crystal; symmetry; theory; remark; formation energy [eV/atom]
Ir2CoSi6; Immm, #71; DFT-PBE; -; -0.5
VW2GeSi5; Cm, #8; DFT-PBEsol; doubtful: it includes the strain energy of another functional's geometry; -0.4